{"formula": "Cs₃SrPtBi", "sg": "#31", "xc": "r²SCAN", "density [g/cm³]": 5.64, "ΔE vs. competing phases [meV/atom]": 121, "E_coh [eV/atom]": 2.48}
{"formula": "Tl₄O(CO₃)", "sg": "#7", "xc": "r2SCAN+rVV10", "density [g/cm³]": 8.34, "ΔE vs. competing phases [meV/atom]": 15, "E_coh [eV/atom]": 4.21}
{"formula": "Ba₄CoS₅", "sg": "#14", "xc": "r²SCAN", "density [g/cm³]": 4.29, "ΔE vs. competing phases [meV/atom]": 11, "E_coh [eV/atom]": 4.80}
{"formula": "Ge3WN6", "sg": "P-6m2", "xc": "r²SCAN", "density [g/cm³]": 6.44, "ΔE vs. competing phases [meV/atom]": 33, "E_coh [eV/atom]": 5.06}
{"formula": "BeGa₂Te₂", "sg": "#156", "xc": "r2SCAN+rVV10", "density [g/cm³]": 5.31, "ΔE vs. competing phases [meV/atom]": 37, "E_coh [eV/atom]": 3.31, "density of states at the Fermi level [per eV per atom]": 0.10}
{"formula": "GaTi₃O₆", "sg": "#12", "xc": "r2SCAN+U", "density [g/cm³]": 4.16, "ΔE vs. competing phases [meV/atom]": 36, "density of states at the Fermi level [per eV per atom]": 0.08}
{"formula": "Sr₂ZnGe", "sg": "#11", "xc": "r²SCAN", "density [g/cm³]": 4.36, "ΔE vs. competing phases [meV/atom]": 39, "E_coh [eV/atom]": 2.75}
{"formula": "TiW₂Ni", "sg": "#129", "xc": "r²SCAN", "density [g/cm³]": 13.51, "ΔE vs. competing phases [meV/atom]": 40, "E_coh [eV/atom]": 6.50, "density of states at the Fermi level [per eV per atom]": 0.45}